DFT results

## SrCaZr2O6 [No. 44], at the lattice parameters of SrCaTi2O6
HSE06+BSE results
refractive index at 589 nm including excitonic effects: 2.095